Calculated properties

compound & symmetry & case & functional & remark & work function [eV] & measured \\
\hline
PdPtTe$_3$Se & P3m1, trigonal & 2D sheet, 2-layer-thick film & rVV10 & doubtful & 5.47 & - \\
silver sulfide AgS$_2$ & Pa-3, cubic & (0 0 1) slab, 6.1 Å thick film & PBEsol & - & 5.22 & - \\
intermetallic SrCa$_2$Ir (0 0 1) surface & Cmcm, orthorhombic & 18.4 Å thick film & r²SCAN & - & 2.78 & - \\
HfZrS2Te2 & - & sheet & HSEsol & - & 5.08 & - \\
MgZnIn & - & (11-20) film, about 9 Å thick & HSE12+SOC & - & 4.13 & - \\
vanadium cobalt silicide VCoSi & R-3m, rhombohedral & (11-20) slab, 5.6 Å thick film & PBEsol & - & 4.54 & - \\
FeNb2S6 & - & P substituting for S (site 1 of 3) in a sheet, 1 in 18 & PBEsol & - & 5.72 & - \\
Ba2YS3 & C2/m & (010) surface, 12.6 Å film & r²SCAN & - & 2.30 & - \\
intermetallic Zr$_2$CoNi (0 1 0) surface & P2$_1$/m, monoclinic & 6.0 Å thick film & PBEsol & - & 4.07 & - \\
BiTeSe$_4$ & P2/m, monoclinic & 2D sheet, 2-layer-thick film & rVV10 & - & 5.83 & - \\
intermetallic Pd$_2$Ag$_7$ (10-10) surface & P-31m, trigonal & 8.5 Å thick film & GAM & - & 3.98 & - \\
MnGa12 & Im-3 & (001) surface, 7.5 Å film & r²SCAN & doubtful & 4.10 & - \\
cobalt nitride Co$_2$N & - & slab model of the (100) surface, thickness ≈ 8 Å, Cu substituted for the outermost Co & r²SCAN & - & 3.95 & - \\
intermetallic HfAu$_2$Zn (1 1 0) surface & Fm-3m, cubic & 4.6 Å thick film & PBEsol & - & 4.53 & - \\
AlB2-type ZrB$_2$ (10-11) surface & P6/mmm, hexagonal & 8.6 Å thick film & optB88-vdW & - & 4.41 & ZrB2 (P6/mmm): work function 3.69 eV (extrapolated to 0 K from linear high-temperature dependence) \\
intermetallic MoAl (1 0 0) surface & P4/nmm, tetragonal & 4.8 Å thick film & r²SCAN & - & 4.06 & - \\
Au2AgIn & I-4m2 & (100) surface, 8.2 Å film & r2SCAN+SOC & - & 4.48 & - \\
IrAsTe (1 0 0) surface & Pmn2$_1$, orthorhombic & 9.8 Å thick film & r²SCAN & - & 4.97 & - \\
intermetallic BaSrPdGa (11-20) surface & R3m, rhombohedral & 6.7 Å thick film & r²SCAN & - & 2.63 & - \\
hafnium tantalum selenide Hf$_3$TaSe$_8$ & - & 2D sheet & v2-sregTM & - & 5.03 & - \\
Cu$_3$Ba$_2$Se$_2$O$_2$ (1 0 0) surface & I4/mmm, tetragonal & 8.0 Å thick film & vdW-DF2 & doubtful & 4.69 & - \\
intermetallic HfIrCuAl (1 1 0) surface & F-43m, cubic & 6.6 Å thick film & r²SCAN & - & 4.17 & - \\
intermetallic ZrV$_2$Ga$_4$ (1 0 1) surface & I4/mmm, tetragonal & 4.0 Å thick film & r2SCAN+D3(BJ)-ATM & - & 4.66 & - \\
vanadium tantalum carbide VTaC$_2$ & C2/m, monoclinic & (1 0 0) slab, 6.5 Å thick film & HSE06 & - & 3.69 & - \\
barium nickel germanide BaNiGe$_2$ & R-3m, rhombohedral & (11-20) slab, 14.2 Å thick film & r²SCAN & - & 3.08 & - \\
lanthanum chromium arsenide LaCrAs$_2$ & - & slab model of the (11-20) surface, roughly 8 angstroms thick, using the ordered phase's crystallographic axes, outermost lanthanum atoms replaced by yttrium & r²SCAN & - & 3.77 & - \\
intermetallic Y$_4$ScCu$_5$ (1 0 1) surface & P4/mmm, tetragonal & 13.3 Å thick film & r²SCAN & - & 3.41 & - \\
platinum germanide PtGe$_2$ & Fm-3m, cubic & (3 1 1) slab, 9.0 Å thick film & BLYP & - & 4.36 & - \\
LaNiCu2 & R3m & (11-20) surface, 4.1 Å film & vdW-DF3-opt1 & - & 3.71 & - \\
intermetallic TaCu$_2$Al (1 1 0) surface & P4/mmm, tetragonal & 4.0 Å thick film & r²SCAN & - & 4.29 & - \\
Sr2Ag & I4/mcm & (101) surface, 15.8 Å film & v2-sregTM & - & 2.64 & - \\
magnesium nickel silicide MgNiSi & Pnma, orthorhombic & (0 1 0) slab, 9.9 Å thick film & HSE12s & - & 4.40 & - \\